(101) surface of α-cristobalite SiO2 with 4.9 Q³ silanols/nm², band of the O-H stretch of weakly hydrogen-bonded OH bonded to Si (the higher in wavenumber of 2 such; 2 modes per cell) at the reacting site before the step O-SiMe3* + AlMe3 → O-AlMe2* + SiMe4 (earlier: SiMe3(NMe2) binds at O-H and loses NMe2 as HNMe2), cell covering 1.6 square nanometres | rev-vdW-DF2 (remark: such values missed their lab check in r2SCAN+rVV10) | harmonic wavenumber (intensity-weighted mean): 3608 cm-1